DFT results

transition-state theory on r2SCAN+rVV10 gives the reaction O-H* + Ru(tmm)(CO)3 → O-Ru(CO)3(tmm·H)* (Ru(tmm)(CO)3 = tricarbonyl(trimethylenemethane)ruthenium) at a full inhibitor layer of ethanol (bound by EtOH + OH* → C2H5O* + H2O; 5.9 per nm²), less one molecule per cell, on amorphous HfO2 with 6.7×10¹⁴ OH/cm² (A = 1.19 nm², P = 10 Pa) (remark: not checked against measurements; from a constrained structure, not a true saddle; one patch of a glass that a learned potential made; with estimated vibrations) a log10 of the prefactor of the reaction from the adsorbed state in s⁻¹ at 250 °C of 11.9 and a decadic logarithm of the rate coefficient in s⁻¹ for reaction out of the adsorbed state at 250 °C of -10.1.